Calculations on tetragonal Mg3InN3 (P42/nmc, No. 137) with r²SCAN yield a formation energy per atom of -0.62 eV/atom.

Calculations on the (021) surface plane of orthorhombic BaSe2S (Cmm2, No. 35) with r²SCAN+rVV10 yield a surface energy σ of 0.50 J m-2.